First-principles data

compound & space group & case & functional & remark & result \\
\hline
WO3 & P2_1/c, #14 & chlorine interstitial defect & r2SCAN & - & nearest-neighbour Cl–O distance, charge state +3 1.58 Å; nearest-neighbour Cl–O distance, charge state +1 1.66 Å; nearest-neighbour Cl–W distance, charge state -1 2.36 Å \\
alpha-quartz GeO2 & - & chlorine interstitial defect & DD-RSH-CAM & this charge state isn't settled & nearest-neighbour Cl–O distance, charge state +5 1.37 Å; nearest-neighbour Cl–O distance, charge state +3 1.54 Å; nearest-neighbour Cl–O distance, charge state +1 1.87 Å; nearest-neighbour Cl–Ge distance, charge state -1 2.31 Å \\
LiNbO3-type TaLiO3 & - & chlorine interstitial defect & DD-RSH-CAM & - & nearest-neighbour Cl–O distance, charge state +5 1.52 Å; nearest-neighbour Cl–Li distance, charge state -1 2.11 Å \\
bromellite (BeO) & - & chlorine interstitial defect & r2SCAN & - & nearest-neighbour Cl–O distance, charge state +2 1.55 Å \\